First-principles data

We ran optB88-vdW//rev-vdW-DF2 on the reaction CCHNH* → CCHN* + H* on Co/Si-terminated CoSi2(110) (remark: not checked against measurements) and found that its reaction energy (each species adsorbed separately) is 0.19 eV.

We ran rev-vdW-DF2 on r2SCAN+rVV10 geometries on the reaction As-As + HF → As-F + H-As of one molecule with one As-As bond in amorphous As2Se3 (at one 2.46 Å bond picked as typical, with the attacked As bonded to 2 Se and 1 As, and the leaving As to 2 Se and 1 As at angles of 88° and 105° to the bond) (remark: the same calculation in r2SCAN+rVV10 missed its lab check on reaction energies; a learned potential made the glass) and found that its reaction energy (from the free gas and the empty glass, negative if favourable) is 0.39 eV.

When the reaction La-O + H2 → La-H + H-O of one molecule with one La-O bond in La2Si2O7 (amorphous) (at one 2.64 Å bond picked as typical, with the attacked La bonded to 8 O, and the leaving O to 1 Si and 3 La at angles of 94°, 98° and 113° to the bond) is calculated with r2SCAN+rVV10 (remark: this method missed its lab check on reaction energies; a learned potential made the glass; other bonds change too; the search is unsure in glasses with a metal; the attacked bond doesn't fully break), the reaction energy (from the free gas and the empty glass, negative if favourable) is 1.42 eV.

We ran r2SCAN+rVV10//rev-vdW-DF2 on the reaction SiFCH3* → CH3* + SiF* on Mo/Si-terminated tetragonal MoSi2(110) (remark: not checked against measurements) and found that its reaction energy (each species adsorbed separately) is 0.34 eV.

When the reaction Al(CH3CH(CH2)CH3)3I* + Cu* → Al(CH3CH(CH2)CH3)2I* + Cu(CH3CH(CH2)CH3)* on Al/Cu-terminated θ-CuAl2(101) is calculated with optB88-vdW//rev-vdW-DF2 (remark: this method puts whole depositions too far uphill; a bond is so stretched that an adsorbate may be little more than its pieces), the reaction energy (each species adsorbed separately) is -0.20 eV.

When the reaction SiH3CH3* → CH3* + SiH3* on Ni/Si-terminated NiSi(111) precovered with 1.9 dmap per nm² (1.54 nm² cell, dmap: 1-dimethylamino-2-propoxide) is calculated with r2SCAN+rVV10//rev-vdW-DF2 (remark: not checked against measurements; an adsorbed state may be short-lived; the layer has a lower arrangement that the search missed), the reaction energy (each species adsorbed separately) is -1.43 eV.

When Ni(tmeda)Cl2* + Al(C2H5)3* → Ni(tmeda)Cl* + Al(C2H5)3Cl* on the Al-terminated NiAl(100) surface (tmeda: tetramethylethylenediamine) is calculated with RPBE//rev-vdW-DF2 (remark: this method puts whole depositions too far uphill), the reaction energy (each species adsorbed separately) is -0.48 eV.

We ran optB88-vdW//rev-vdW-DF2 on HfHNF* → HfNF* + H* on Hf/N-terminated HfN(100) (remark: this method puts whole depositions too far uphill) and found that its reaction energy (each species adsorbed separately) is 0.52 eV.

When the reaction (Cp)* → cyclo[CCHCHCHCH]* + H* on Co/Si-terminated CoSi(100) precovered with 15.4 Si per nm² (1.17 nm² cell) is calculated with r2SCAN+rVV10//rev-vdW-DF2 (remark: not checked against measurements; the surface itself rearranges; the layer rearranges into a higher form than its reference, and a lower one may exist; the slab's lower magnetic state isn't used), the reaction energy (each species adsorbed separately) is 0.24 eV.

When the reaction Ni(C2H5)Cl* → Ni(C2H4)Cl* + H* on Al-terminated Ni2Al3(10-11) is calculated with optB88-vdW//rev-vdW-DF2 (remark: this method puts whole depositions too far uphill; a bond is so stretched that an adsorbate may be little more than its pieces), the reaction energy (each species adsorbed separately) is -0.17 eV.

We ran rev-vdW-DF2 on CHCCHCCHO* → CHCCHCCH* + O* on Rh(100) (remark: not checked against measurements) and found that its reaction energy (each species adsorbed separately) is 0.23 eV.

When H transfer from adsorbed SiHI2 to the Si/Ti-terminated C54-TiSi2(131) surface (unit cell with a < b < c) to give SiI2* and H* is calculated with r2SCAN+rVV10//rev-vdW-DF2 (remark: not checked against measurements), the reaction energy (each species adsorbed separately) is 0.48 eV.

When the etch step HF(g) → F (on 1 La) + H (on 1 O) (HF splitting its H-F bond, starting over La and O) on bare hexagonal La2O3(0001) (1.20 nm² cell) is calculated with rev-vdW-DF2//r2SCAN+rVV10 (remark: not checked against measurements), the reaction energy (from the separated reactants to the product) is -1.28 eV.

We ran r2SCAN+rVV10//rev-vdW-DF2 on the reaction Ir(CH2CHCHCH2)(Cp)* → Ir(Cp)* + CH2CHCHCH2* on Ir(100) (remark: this method puts whole depositions too far uphill) and found that its reaction energy (each species adsorbed separately) is -4.58 eV.

When the reaction Si-CH3 + CH3OH → Si-OCH3 + CH4 of one molecule with one Si-CH3 bond in organosilicate glass (SiCOH) with one methyl group to each Si (modelled as Si22C22O33H66) (at one 1.86 Å bond picked as typical, with the attacked Si bonded to 2 O and 2 C, and the leaving C to 3 H and 1 Si at angles of 110°, 111° and 112° to the bond) is calculated with PBE0-D3(BJ) on r2SCAN+rVV10 geometries (remark: the same calculation in r2SCAN+rVV10 missed its lab check on reaction energies; the glass is a bond-switching model), the reaction energy (from the free gas and the empty glass, with the by-product removed to the gas, negative if favourable) is -1.19 eV.

When the etch step *RuO3 + *F → RuO3F(g) (the Ru is an adatom, and takes F from the terrace) on Ru(10-10) at a terrace loading of 1.1 F/nm² (0.92 nm² cell) is calculated with RPBE//r2SCAN+rVV10 (remark: not checked against measurements; its electronic state is in doubt; r2SCAN+rVV10's magnetism here may be an artefact; the initial surface has a lower form), the reaction energy (to the adsorbed products, before desorption) is 0.08 eV.